r2SCAN with hybrid band edges predicts that an amorphous AlInO$_{3}$ gate dielectric on GaN (remark: a learned potential made the glass) has a hole injection barrier of 1.511 eV.